Ge2 Mo1 Si4 W2 (Cm, monoclinic), Ga-on-Si substitution (Ga_Si) (next to 2 Ge, 3 Mo, 3 Si and 2 W), site fraction 1/12 by PET-OMat-S (machine-learned potential) => substitution energy 0.51 eV
MgTe, (001) film, about 12 Å thick, with S for the outermost Te by PBE => average nearest-neighbor distance 2.622 Å, distance between the outermost atomic planes 8.761 Å, nearest-neighbour separation between a substitutional atom and the host film 2.482 Å